compound; symmetry; case; theory; result
BiGa3O6; No. 147; treated as non-magnetic; r2SCAN+rVV10; "crystallographic density D_x 7.00 g/cm3; E_coh 4.76 eV atom⁻¹"
Ba3RuO5; No. 11; -; r2SCAN; "crystallographic density D_x 6.55 g/cm3; formation energy with respect to competing phases 13 meV per atom; E_coh 5.34 eV atom⁻¹; DOS at the Fermi level 0.26 per eV per atom"
RhSiSe3Cl; No. 148; -; r2SCAN+rVV10; "crystallographic density D_x 4.58 g/cm3; formation energy with respect to competing phases 72 meV per atom; E_coh 4.01 eV atom⁻¹"
Sr9LaNi5O20; No. 44; -; r2SCAN; "crystallographic density D_x 5.76 g/cm3; formation energy with respect to competing phases 29 meV per atom; E_coh 5.16 eV atom⁻¹; DOS at the Fermi level 0.28 per eV per atom"
Rb3Mg4Ga4NOF24; No. 8; -; r2SCAN; "crystallographic density D_x 3.48 g/cm3; formation energy with respect to competing phases 32 meV per atom; E_coh 4.37 eV atom⁻¹"
ScCo2Sn; P4/mmm; -; r2SCAN; "crystallographic density D_x 7.81 g/cm3; formation energy with respect to competing phases 28 meV per atom; E_coh 4.52 eV atom⁻¹; DOS at the Fermi level 0.23 per eV per atom"
CoPtGa2O6; No. 60; -; r2SCAN+U; "crystallographic density D_x 7.66 g/cm3; formation energy with respect to competing phases 27 meV per atom"
Nb2Si; No. 62; -; r2SCAN; "crystallographic density D_x 7.18 g/cm3; E_coh 6.49 eV atom⁻¹; DOS at the Fermi level 0.349 per eV per atom"
YNiHgZn3; R3m; -; r2SCAN; "crystallographic density D_x 9.16 g/cm3; formation energy with respect to competing phases 137 meV per atom; E_coh 2.53 eV atom⁻¹; DOS at the Fermi level 0.71 per eV per atom"
Sc2VC2; No. 164; treated as non-magnetic; r2SCAN; "crystallographic density D_x 4.09 g/cm3; E_coh 6.15 eV atom⁻¹; DOS at the Fermi level 0.506 per eV per atom"
GeV3OS4; P3; -; r2SCAN+rVV10; "crystallographic density D_x 4.11 g/cm3; formation energy with respect to competing phases 137 meV per atom; E_coh 5.00 eV atom⁻¹; DOS at the Fermi level 0.30 per eV per atom"
Ba3Sn3N4; No. 5; treated as non-magnetic; r2SCAN; "crystallographic density D_x 5.69 g/cm3; E_coh 3.98 eV atom⁻¹; DOS at the Fermi level 0.031 per eV per atom"
Mo9O26Cl2; No. 8; -; r2SCAN+rVV10; "crystallographic density D_x 4.21 g/cm3; formation energy with respect to competing phases 32 meV per atom; E_coh 5.54 eV atom⁻¹"
Gd2Ni2O5; R32; -; r2SCAN+U; "crystallographic density D_x 7.21 g/cm3; formation energy with respect to competing phases 100 meV per atom"
Ba2SmMgN3; Pnma; -; r2SCAN; crystallographic density D_x 6.05 g/cm3
LiInGeAs; No. 166; -; r2SCAN+rVV10; "crystallographic density D_x 4.97 g/cm3; formation energy with respect to competing phases 13 meV per atom; E_coh 3.25 eV atom⁻¹; DOS at the Fermi level 0.00 per eV per atom"
Ti4Fe3Cu; No. 229; -; r2SCAN; "crystallographic density D_x 6.40 g/cm3; formation energy with respect to competing phases 41 meV per atom; E_coh 4.74 eV atom⁻¹; DOS at the Fermi level 0.78 per eV per atom"
V3AlBi; No. 139; -; r2SCAN+rVV10; "crystallographic density D_x 7.51 g/cm3; formation energy with respect to competing phases 173 meV per atom; E_coh 4.26 eV atom⁻¹; DOS at the Fermi level 0.68 per eV per atom"
CaScCF; No. 11; -; r2SCAN; "crystallographic density D_x 2.73 g/cm3; formation energy with respect to competing phases 180 meV per atom; E_coh 5.37 eV atom⁻¹"
MoRu2Cu; No. 123; -; r2SCAN; "crystallographic density D_x 11.05 g/cm3; E_coh 5.37 eV atom⁻¹; DOS at the Fermi level 0.599 per eV per atom"
Sc3HfH8; No. 221; -; r2SCAN; "crystallographic density D_x 5.01 g/cm3; formation energy with respect to competing phases 0 meV per atom; E_coh 3.81 eV atom⁻¹; DOS at the Fermi level 0.20 per eV per atom"
Fe5Pd; No. 129; -; r2SCAN; "crystallographic density D_x 8.61 g/cm3; formation energy with respect to competing phases 0 meV per atom; E_coh 4.62 eV atom⁻¹; DOS at the Fermi level 0.64 per eV per atom"
Zr3Nb4N8; No. 160; -; r2SCAN; "crystallographic density D_x 7.11 g/cm3; E_coh 6.92 eV atom⁻¹; DOS at the Fermi level 0.006 per eV per atom"
MoNiIrSi2; No. 57; -; r2SCAN; "crystallographic density D_x 10.18 g/cm3; formation energy with respect to competing phases 146 meV per atom; E_coh 5.80 eV atom⁻¹; DOS at the Fermi level 0.50 per eV per atom"